According to DD-PBE0 on HSE06 geometries, a substitutional sulfur dopant neighboring a substitutional carbon dopant in diamond-cubic Ge (at the measured lattice, charge +1, spin 1/2, about C3v symmetry, nucleus: Ge with 4 Ge at 2.44 to 2.45 Å, 6.37 Å from the atom with the most spin, mean of 3 alike) (remark: the isotropic part lacks core polarization) has a ⁷³Ge isotropic HF parameter a of -1.30 MHz and an anisotropic ⁷³Ge hyperfine coupling constant b (A∥ = a + 2b) of -0.52 MHz.
At the HSE06 level, a magnesium dopant on a germanium site in α-quartz GeO2 in #152 (charge -1, spin 1/2, about C2 symmetry, nucleus: Ge with 4 O at 1.73 to 1.74 Å, 4.43 Å from the atom with the most spin, mean of 2 alike) (remark: the isotropic part lacks core polarization) shows a ⁷³Ge isotropic HF parameter a of 0.71 MHz and an anisotropic ⁷³Ge hyperfine coupling constant b (A∥ = a + 2b) of 0.02 MHz.